compound, symmetry, theory, total magnetic moment per atom [μB/atom]
Fe3CoPdNi, P4mm, rMS-RPBEl, 1.94
CrAg3Te4, "P-43m, #215", r2SCAN, 0.14